Compound	System	Theory	Remark	Result
bare (110) surface of rutile TiO2	F atom (in F4Mo; bonded to Mo, and to Ti of the surface) of reacted MoF6 (split into F4MoO (with O from the slab, on O and Ti) and 2 × F (on Ti)), adsorbate coverage of 0.87 per nm²	PBEsol ΔSCF on r2SCAN+rVV10 geometries	not checked against measurements; other products may be lower	EB(F 1s) − EB(F 1s, F bonded to Mo in MoF6 gas) -2.75 eV
bare AlN(10-10)	F atom (bonded to C, and to Al of the surface) of intact adsorbed octafluorocyclobutane, coverage 1.08 per nm²	r2SCAN ΔSCF on r2SCAN+rVV10 geometries	not checked against measurements; less sure, as electrons probably drifted into a level that the hole pulls down	EB(F 1s) − EB(F 1s, F bonded to C in C4F8 gas) -0.32 eV; F 1s core-level shift minus its initial-state part, relative to F bonded to C in gas-phase C4F8 -1.80 eV
clean (0001) face of Al2O3 in the alpha phase	F atom (bonded to Si, and to Al of the surface) of intact adsorbed SiF2, adsorbate coverage of 0.73 per nm²	HSE06 ΔSCF on r2SCAN+rVV10 geometries	not checked against measurements; partly dissociated, with a bond stretched by over 18%; at best metastable, as a reacted form is lower	EB(F 1s) − EB(F 1s, F bonded to Si in SiF2 gas) -1.45 eV
bare Ta(110) surface	F atom (bonded to 3 Ta of the surface; one of 2 alike) of reacted MoF6 (split into F4Mo (on Ta) and 2 × F (on Ta)), adsorbate coverage of 0.81 per nm²	RPBE ΔSCF on r2SCAN+rVV10 geometries	not checked against measurements; other products may be lower	F 1s binding energy shift relative to F bonded to Mo in gas-phase MoF6 (work function of the adsorbate-free surface added) -2.98 eV